Computed values

Crystal	System	Theory	Remark	Result
N_O in amorphous In-Ga oxide (In:Ga = 1:2)	in place of an O atom that had two Ga neighbors at 1.84 and 1.88 Å and one In neighbor at 2.17 Å	HISS	a learned potential made the glass; not checked against measurements, and a related check on crystals missed; a single hole may be bound too weakly; one site in one model; includes a lasting rearrangement of the glass	transition level below conduction band (+1/0) 1.08 eV; transition level above valence band (+1/0) 2.65 eV
nitrogen substituting for oxygen in amorphous indium gallium zinc oxide (In:Ga:Zn = 2:1:3)	in place of an O atom that was bonded to four In atoms at 2.19, 2.22, 2.23 and 2.25 Å	DFT-r2SCAN	a learned potential made the glass; not checked against measurements, and a related check on crystals missed; a single hole may be bound too weakly; one site in one model; includes a lasting rearrangement of the glass	transition level below conduction band (+1/0) 0.72 eV; transition level below conduction band (0/-1) 0.39 eV; transition level above valence band (+1/0) 0.56 eV; transition level above valence band (0/-1) 0.89 eV
substitutional Cl at the O site in amorphous InGaZnO<sub>4</sub> quenched at 270 K/ps	O site, original bond lengths 1.84 Å (Ga), 2.05 Å (Zn), 2.14 Å (In), 2.18 Å (Zn)	DFT-r2SCAN	a learned potential made the glass; not checked against measurements; one site in one model; in a larger cell the conduction band may take its electrons	transition level below conduction band (+1/-1) -0.69 eV
amorphous indium gallium zinc oxide (In:Ga:Zn = 3:1:2 in atomic ratio) with interstitial oxygen	at a site where it rests at charge 0 as a peroxide ion, with O bonded to Zn at 2.02 Å, and O bonded to Zn at 1.93 Å, Ga at 1.98 Å, In at 2.39 Å	HSE06 (relaxed in HSE06)	a learned potential made the glass; not checked against measurements, and a related check on crystals missed; the RPA puts such levels lower in energy; one site in one model	transition level below conduction band (0/-2) 0.85 eV
O interstitial in amorphous In-Ga-O (In:Ga = 1:1)	at a site where it rests at charge 0 as a peroxide ion, with O bonded to Ga at 1.89 Å, In at 2.21 Å, and O bonded to In at 2.15 Å, Ga at 2.27 Å, In at 2.37 Å	HISS	a learned potential made the glass; not checked against measurements, and a related check on crystals missed; a single hole may be bound too weakly; one site in one model	transition level below conduction band (0/-1) 1.29 eV; transition level below conduction band (-1/-2) 1.38 eV; transition level above valence band (0/-1) 2.26 eV; transition level above valence band (-1/-2) 2.17 eV
amorphous gallium zinc oxide (Ga:Zn = 2:1) with self-trapped holes forming a peroxide defect of charge +2	within a few Å of a VBM O site, initial bond lengths: O–Ga 1.82 Å, O–Zn 1.90 and 1.94 Å	HSE06 (relaxed in HSE06)	a learned potential made the glass; not checked against measurements, and a related check on crystals missed; one site in one model	transition level below conduction band (+2/0) 2.28 eV; transition level above valence band (+2/0) 1.01 eV
missing oxygen atom in amorphous In-Ga-Zn oxide with In, Ga and Zn in the atomic ratio 3:2:1	structure 2, 174 atoms per cell	DFT-r2SCAN	a learned potential made the glass; not checked against measurements; the RPA puts such levels lower in energy; corrected for the glass's own relaxation	transition level below conduction band (+2/0, between each charge's most stable site) -0.12 eV
oxygen vacancy in amorphous mixed Ga–Zn oxide, metal ratio Ga:Zn = 1:2	mean over samples	DFT-r2SCAN	a learned potential made the glass; not checked against measurements; the RPA puts such levels lower in energy	transition level below conduction band (+2/0, between each charge's most stable site) -0.08 eV
V_N–Sb_B pair in isolated 1L h-BN	-	DFT-HSE06	the conduction band edge is a weakly bound state; such values missed their lab check	transition level below conduction band (+1/0) 4.06 eV; transition level below conduction band (0/-1) 1.99 eV
interstitial H in amorphous In-Ga-Zn oxide (In:Ga:Zn = 1:4:1)	174-atom sample no. 8	DFT-HSE06	a learned potential made the glass; not checked against measurements; the RPA puts such levels lower in energy	transition level below conduction band (+1/-1, between each charge's most stable site, counting only the hydride at -1) -0.56 eV; transition level below conduction band (+1/-1, between each charge's most stable site) -0.29 eV
N_O in amorphous In-Zn oxide (In:Zn = 1:5)	mean across sites	HISS	a learned potential made the glass; not checked against measurements, and a related check on crystals missed; a single hole may be bound too weakly	transition level below conduction band (+1/0) 0.84 eV; transition level below conduction band (0/-1) 1.04 eV; transition level above valence band (+1/0) 2.10 eV; transition level above valence band (0/-1) 1.90 eV
amorphous indium gallium zinc oxide (In:Ga:Zn = 2:1:1 in atomic ratio) with interstitial oxygen	at a site where it rests at charge 0 as a peroxide ion, with O bonded to In at 2.19 Å, In at 2.19 Å, and O bonded to Zn at 1.94 Å, Zn at 2.04 Å	DFT-HSE06	a learned potential made the glass; not checked against measurements, and a related check on crystals missed; the RPA puts such levels lower in energy; one site in one model	transition level below conduction band (0/-2) 0.91 eV
amorphous indium gallium zinc oxide (In:Ga:Zn = 2:3:1 in atomic ratio) with interstitial hydrogen	structure 8, 174 atoms per cell	DD-PBE0	a learned potential made the glass; not checked against measurements	transition level below conduction band (+1/-1, between each charge's most stable site, counting only the hydride at -1) -0.34 eV; transition level below conduction band (+1/-1, between each charge's most stable site) -0.04 eV
F_O in amorphous Ga-Zn oxide (Ga:Zn = 1:5)	fourfold O site in the pristine host, with Ga at 1.82 Å and Zn at 1.96, 2.02 and 2.38 Å	DD-PBE0	a learned potential made the glass; not checked against measurements; one site in one model	transition level below conduction band (+1/-1) 0.18 eV
interstitial H in amorphous Ga-Zn oxide (Ga:Zn = 5:1)	174-atom sample no. 1	HSE06 (relaxed in HSE06)	a learned potential made the glass; not checked against measurements; the RPA puts such levels lower in energy	transition level below conduction band (+1/-1, between each charge's most stable site, counting only the hydride at -1) -0.42 eV; transition level below conduction band (+1/-1, between each charge's most stable site) -0.34 eV
missing oxygen atom in amorphous In-Ga-Zn oxide with In, Ga and Zn in the atomic ratio 4:1:1	structure 5, 174 atoms per cell	DFT-r2SCAN	a learned potential made the glass; not checked against measurements; the RPA puts such levels lower in energy; corrected for the glass's own relaxation	transition level below conduction band (+2/0, between each charge's most stable site) -0.71 eV
missing oxygen atom in amorphous In-Ga-Zn oxide with In, Ga and Zn in the atomic ratio 1:1:4	structure 6, 156 atoms per cell	DD-PBE0	a learned potential made the glass; not checked against measurements	transition level below conduction band (+2/0, between each charge's most stable site) 0.05 eV
interstitial O in amorphous In-Ga-Zn oxide (In:Ga:Zn = 1:3:2)	at a site where it rests at charge 0 as a peroxide ion, with O bonded to Ga at 1.92 Å, Zn at 2.12 Å, and O bonded to Ga at 1.89 Å, Zn at 2.00 Å	HISS	a learned potential made the glass; not checked against measurements, and a related check on crystals missed; a single hole may be bound too weakly; one site in one model	transition level below conduction band (0/-1) 1.04 eV; transition level below conduction band (-1/-2) 1.91 eV; transition level above valence band (0/-1) 2.72 eV; transition level above valence band (-1/-2) 1.86 eV
amorphous indium gallium zinc oxide (In:Ga:Zn = 1:1:2 in atomic ratio) with interstitial oxygen	at a site where it rests at charge 0 as a peroxide ion, with O bonded to Ga at 2.13 Å, Zn at 2.16 Å, In at 2.22 Å, and O bonded to Ga at 1.91 Å, Zn at 2.10 Å, Zn at 2.11 Å	DFT-HSE06	a learned potential made the glass; not checked against measurements, and a related check on crystals missed; a single hole may be bound too weakly; one site in one model	transition level below conduction band (0/-1) 0.60 eV; transition level above valence band (0/-1) 1.80 eV
amorphous indium gallium zinc oxide (In:Ga:Zn = 10:1:1 in atomic ratio) with interstitial oxygen	site whose q = 0 optimized structure is a peroxide, cation distances 2.29 and 2.37 Å (both In) for one O, 2.07 Å (Zn), 2.18 Å (In) and 2.30 Å (In) for the other	HSE06 (relaxed in HSE06)	a learned potential made the glass; not checked against measurements, and a related check on crystals missed; one site in one model	transition level below conduction band (0/-1) 0.67 eV; transition level below conduction band (-1/-2) 0.70 eV; transition level above valence band (0/-2) 1.46 eV; transition level above valence band (0/-1) 1.47 eV; transition level above valence band (-1/-2) 1.44 eV
N_O in amorphous In-Ga oxide (In:Ga = 3:1)	in place of an O atom that had two Ga neighbors at 1.84 and 1.88 Å and one In neighbor at 2.18 Å	HISS	a learned potential made the glass; not checked against measurements, and a related check on crystals missed; one site in one model	transition level below conduction band (+1/-1) 0.92 eV; transition level above valence band (+1/-1) 2.29 eV
interstitial O in amorphous In-Ga oxide (In:Ga = 1:5)	at a site where it rests at charge 0 as a peroxide ion, with O bonded to Ga at 1.88 Å, In at 2.13 Å, and O bonded to Ga at 1.86 Å	DD-PBE0	a learned potential made the glass; not checked against measurements, and a related check on crystals missed; a single hole may be bound too weakly; one site in one model	transition level below conduction band (0/-1) 1.41 eV; transition level above valence band (0/-1) 2.91 eV
amorphous indium gallium oxide (In:Ga = 2:1) with self-trapped holes forming a peroxide defect of charge +2	within a few Å of a VBM O site, initial bond lengths: O–Ga 1.88 Å, O–In 2.09 and 2.55 Å	DD-PBE0	a learned potential made the glass; not checked against measurements, and a related check on crystals missed; one site in one model	transition level below conduction band (+2/0) 1.48 eV; transition level above valence band (+2/0) 1.62 eV
amorphous indium gallium zinc oxide (In:Ga:Zn = 2:2:1 in atomic ratio) with interstitial hydrogen	structure 5, 168 atoms per cell	HSE06 (relaxed in HSE06)	a learned potential made the glass; not checked against measurements; the RPA puts such levels lower in energy	transition level below conduction band (+1/-1, between each charge's most stable site, counting only the hydride at -1) -0.83 eV; transition level below conduction band (+1/-1, between each charge's most stable site) -0.67 eV
H interstitial in amorphous In-Zn-O (In:Zn = 5:1)	structure 6, 174 atoms per cell	DFT-r2SCAN	a learned potential made the glass; not checked against measurements; the RPA puts such levels lower in energy	transition level below conduction band (+1/-1, between each charge's most stable site, counting only the hydride at -1) -1.44 eV
O-site N dopant in a-In<sub>2</sub>O<sub>3</sub>	in place of an O atom that was bonded to four In atoms at 2.17, 2.18, 2.29 and 2.37 Å	HSE06 (relaxed in HSE06)	a learned potential made the glass; not checked against measurements, and a related check on crystals missed; one site in one model	transition level below conduction band (+1/0) -0.22 eV; transition level below conduction band (0/-1) -0.03 eV; transition level above valence band (+1/-1) 2.18 eV; transition level above valence band (+1/0) 2.28 eV; transition level above valence band (0/-1) 2.09 eV
fluorine substituting for oxygen in amorphous indium gallium zinc oxide (In:Ga:Zn = 5:1:6)	site: O, original bonds: O–In 2.14 Å, O–In 2.20 Å, O–In 2.21 Å	DFT-HSE06	a learned potential made the glass; not checked against measurements; one site in one model; includes a lasting rearrangement of the glass	transition level below conduction band (+1/-1) -0.81 eV
N_O in amorphous In-Zn oxide (In:Zn = 1:3)	O site, d(O–Zn) = 1.99, 2.02 Å and d(O–In) = 2.13, 2.30 Å in the pristine structure	DFT-r2SCAN	a learned potential made the glass; not checked against measurements, and a related check on crystals missed; the RPA puts such levels lower in energy; one site in one model	transition level below conduction band (+1/-1) 0.96 eV
interstitial O in amorphous In-Ga-Zn oxide (In:Ga:Zn = 2:1:2)	at a site where it rests at charge 0 as a peroxide ion, with O bonded to Ga at 1.93 Å, In at 2.32 Å, In at 2.50 Å, and O bonded to Ga at 1.99 Å, Zn at 2.05 Å	DFT-r2SCAN	a learned potential made the glass; not checked against measurements, and a related check on crystals missed; the RPA puts such levels lower in energy; one site in one model; includes a lasting rearrangement of the glass	transition level below conduction band (0/-2) 0.55 eV
self-trapped holes (a peroxide at charge +2) in amorphous Ga2O3	on atoms within a few Å of an O site at the top of the valence band, originally bonded to Ga at 1.76 Å, Ga at 1.83 Å	DFT-r2SCAN	a learned potential made the glass; not checked against measurements, and a related check on crystals missed; one site in one model	transition level below conduction band (+2/0) 1.99 eV; transition level above valence band (+2/0) 0.29 eV
an interstitial O2 molecule in amorphous In-Ga-Zn oxide (In:Ga:Zn = 1:3:6)	at a site beside a void where it rests at charge 0 as a triplet O2 molecule, with O bonded to no metal, and O bonded to no metal	HISS	a learned potential made the glass; not checked against measurements, and a related check on crystals missed; one site in one model	transition level below conduction band (0/-2) 0.86 eV; transition level below conduction band (0/-1) 0.68 eV; transition level below conduction band (-1/-2) 1.05 eV
amorphous indium zinc oxide (In:Zn = 1:2) with self-trapped holes forming a peroxide defect of charge +2	on atoms within a few Å of an O site at the top of the valence band, originally bonded to Zn at 1.91 Å, Zn at 2.00 Å, In at 2.11 Å, Zn at 2.40 Å	DFT-r2SCAN	a learned potential made the glass; not checked against measurements, and a related check on crystals missed; one site in one model; the holes would rather be in the valence band	transition level below conduction band (+2/0) 1.04 eV; transition level above valence band (+2/0) -0.14 eV